Hf4AsGaN2 (P-6m2, no. 187) / DFT (PBEsol) / formation energy: -1.29 eV/atom